Simulation summary

When NbFe2In (Fm-3m) is calculated with DFT-PBEsol, the volume is 14 Å^3/atom.